crystal  symmetry  case  theory  z_max − z_min of the non-H nuclei in the slab [Å]  shortest distance between non-H atoms [Å]
diamond-cubic Ge  Fd-3m  (111) surface, 6.7 Å film, hydrogen-capped  DFT (PBE)  4.045  2.474
diamond (C)  -  (1 1 1) surface plane, d_slab = 4.1 Å, hydrogen termination  DFT (PBEsol)  2.523  1.531
SnSi3(11-20)  R3m  d_slab = 4.0 Å, hydrogen termination  DFT (PBEsol)  2.116  2.343
Sn2SiGe  Imm2  (110) surface, 8.3 Å film, hydrogen-capped  DFT (PBE)  7.696  2.440
SiSn  Amm2  (010) surface, 10.7 Å film, hydrogen-capped  DFT (PBE)  8.751  2.369
SiGe(11-20)  P3m1  d_slab = 5.9 Å, hydrogen termination  DFT (PBEsol)  3.982  2.349
GeSi2(11-20)  P3m1  d_slab = 7.8 Å, hydrogen termination  DFT (PBEsol)  5.858  2.342
2H-SiC(11-20)  P6_3mc  d_slab = 6.2 Å, hydrogen termination  r2SCAN meta-GGA  4.578  1.865
SnGe  P21/m  (010) surface, 8.8 Å film, hydrogen-capped  DFT (PBE)  6.746  2.478
SnSi2Ge3  Imm2  (010) surface, 6.1 Å film, hydrogen-capped  DFT (PBEsol)  4.215  2.384
Si-XII(11-20)  -  d_slab = 16.4 Å, hydrogen termination  r2SCAN meta-GGA  16.22  2.311
hexagonal diamond Sn  P63/mmc  (0001) surface, 7.7 Å film, hydrogen-capped  DFT (PBE)  4.684  2.857
SnSi2(1 0 0)  C2/m  d_slab = 6.2 Å, hydrogen termination  DFT (PBE)  3.980  2.357
SnSiGe2(11-20)  R3m  d_slab = 8.4 Å, hydrogen termination  DFT (PBE)  6.490  2.420
SnGe3(11-20)  R3m  d_slab = 6.4 Å, hydrogen termination  DFT (PBE)  4.318  2.475
SnGe2C3(0 1 0)  Imm2  d_slab = 10.0 Å, hydrogen termination  DFT (PBEsol)  8.461  1.957